DFT results

formula; symmetry; functional; remark; result
Li₆CTe; P6̄m2; PET-OMat-S (machine-learned potential); without LO-TO splitting; top zone-centre optical mode 559 cm⁻¹
Na₅FeGe₂O₈; C2; r²SCAN; -; largest single-site spin moment (m_max) 4.030 μB